DFT results

Task: estimate the vdW-DF result for Cd7STe6 (space group R3m).
Answer: effective mass of electrons 0.07 mₑ

Task: estimate the r2SCAN+D3(BJ) result for orthorhombic Au2GeSe3 (space group Cmc2_1, orthorhombic) (under biaxial strain of -0.75% in the (100) plane).
Answer: effective mass of electrons 0.34 mₑ

Task: estimate the r2SCAN+D4 result for triclinic C7H7FO4 (space group P-1, triclinic) (remark: doubtful).
Answer: effective mass of electrons 4.15 mₑ

Task: estimate the r2SCAN+rVV10 result for hexagonal tungsten diselenide (WSe2) (space group P-6m2, hexagonal).
Answer: effective mass of electrons 0.53 mₑ

Q: What does r²SCAN give for half-Heusler TiNiGe?
A: The effective mass of electrons is 0.94 mₑ.

Task: estimate the r2SCAN+rVV10 result for hexagonal SnCdSeTe (space group P6_3mc, hexagonal) (same cell size and shape as SnZnSeTe).
Answer: effective mass of electrons 0.41 mₑ

Task: estimate the HSEsol result for monoclinic bismuth tantalate (BiTaO4) (space group P2/c, monoclinic) (remark: doubtful).
Answer: effective mass of electrons 1.25 mₑ

Task: estimate the PBEsol result for tetragonal Mg4CoSTe4 (space group I-4, tetragonal).
Answer: effective mass of electrons 1.61 mₑ